Computed values

formula & space group & system & method & remark & result \\
\hline
wurtzite ZnO & P63mc & Sn on Zn's site next to a vacancy of Zn, charge 0, atom: Sn with 5 O at 1.93 to 2.26 Å, part of the defect & HSE06 ΔSCF on r²SCAN geometries & such values missed their lab check, which had only other elements & Sn 3d core-level shift with respect to Sn_Zn in the +2 charge state -1.30 eV \\
tetragonal (P42/nmc) ZrO2 with Gd on 6.25% of the cation sites and compensating vacancies on 1.56% of the O sites & - & clamped to the polar phase's (111) plane at -2% biaxial strain, in its own lowest orientation, one quasi-random Zr30Gd2O63 cell & r²SCAN+rVV10 & not checked against measurements & shortest edge length of the pseudo-cubic unit cell 5.084 Å; intermediate pseudocubic lattice constant 5.096 Å; longest pseudocubic lattice constant 5.199 Å \\
gaseous Ru(chd) & - & name: (1,3-cyclohexadiene)ruthenium & binary-encounter-Bethe (BEB) theory on Hartree-Fock orbitals with an ωB97M-V threshold & not checked against measurements; Hartree-Fock's electronic state may differ from DFT's & total ionisation cross section σ$_{ion}$ for 8 eV electrons 0.543 Å²; total ionisation cross section σ$_{ion}$ for 10 eV electrons 1.65 Å²; total ionisation cross section σ$_{ion}$ for 12 eV electrons 3.20 Å²; total ionisation cross section σ$_{ion}$ for 15 eV electrons 5.93 Å²; total ionisation cross section σ$_{ion}$ for 20 eV electrons 10.5 Å²; total ionisation cross section σ$_{ion}$ for 30 eV electrons 16.8 Å² \\
gaseous 2,2,6,6-tetramethyl-3,5-heptanedione (enol) (Hthd) & - & C atom (bonded to H and 2 C), isolated, in vacuum & r²SCAN on r²SCAN+rVV10 geometries & - & ground-state partial charge on C from Bader analysis -0.06 e; C Bader charge (core-hole state, incl. hole charge) -1.27 e \\
non-crystalline SiO$_2$ carrying 4.1 OH per nm² of surface & - & C atom (bonded to 3 H and Al; one of 2 alike) of intact adsorbed AlHMe2, coverage 0.69 × 10¹⁴ cm⁻² & HSE06 ΔSCF on r²SCAN+rVV10 geometries & not checked against measurements; one small patch, and a learned potential made the glass; the surface is metastable, as it has a lower form; at best metastable, as a reacted form is lower & core-level C 1s binding-energy shift (relative to C bonded to 3 H and Al in gaseous AlHMe2) -1.30 eV \\
PtAl & P213 & free-standing 1.72 nm thick (110) film, 30 atomic layers, both faces Al-terminated and cut 0.65 Å above the next Al/Pt layer, 300 K, current along [001], by projection on atomic spheres & r2SCAN & - & fraction of the ballistic conductance carried by layer 19 from the top (Al) 0.5 %; relative contribution of atomic layer 20 from the top (aluminum and platinum) to the ballistic conductance 3.7 %; fraction of the ballistic conductance carried by layer 21 from the top (Pt) 3.6 %; fraction of the ballistic conductance carried by layer 22 from the top (Pt) 3.9 %; relative contribution of atomic layer 23 from the top (aluminum and platinum) to the ballistic conductance 4.4 %; fraction of the ballistic conductance carried by layer 24 from the top (Al) 0.6 % \\
CH$_3$CHC* → CH$_2$CHC* + H* on the Si-terminated NiSi$_2$(111) surface & - & - & r²SCAN+rVV10//rev-vdW-DF2 & not checked against measurements & ΔE$_{rxn}$ (species adsorbed separately) -0.14 eV \\
Ti_S defect in a free-standing 2H-WS$_2$ monolayer & - & - & r²SCAN+rVV10+SOC & such values missed their lab check & (+/0) charge transition level above the VBM 0.05 eV; (+/0) charge transition level below the CBM 1.66 eV; vacuum-referenced (+1/0) charge transition level -5.67 eV; (0/−) charge transition level above the VBM 1.85 eV; (0/−) charge transition level below the CBM -0.14 eV; vacuum-referenced (0/-1) charge transition level -3.87 eV \\